According to TASK, an O vacancy near the interface of amorphous ZrO2 on amorphous Al2O3 (5.4 Å into the amorphous ZrO2 from interface 1, at a site bonded to 3 Zr) (remark: one site in one model; a metastable level in HSE06; the glass itself may hold the carrier; a lower structure may be missing; the same calculation in HSE06 missed its lab check) has a +2/+1 trap level above the valence band edge of amorphous ZrO$_2$ of 3.69 eV.
According to r²SCAN, V_O near the a-ZrO$_2$/a-SiO$_2$ interface (mixed Si/Zr coordination (1 Si, 1 Zr), 0.3 Å inside a-ZrO$_2$ from interface 1) (remark: one site in one model; a metastable level in HSE06; a lower structure may be missing; the same calculation in HSE06 missed its lab check) has a +2/+1 trap level above the valence band edge of amorphous ZrO$_2$ of 3.28 eV.